When a Si dangling bond (backed by three Si, a model of the Pb1 centre) with Sb in place of the Si near the interface of Si4O5N2 on Si(001) (1.1 Å into the Si from interface 2) is calculated with HISS (remark: one site in one model; a metastable level in HSE06; the same calculation in HSE06 missed its lab check), the Fermi energy relative to the Si VBM at which charge states +2 and +1 are equally stable is 0.26 eV.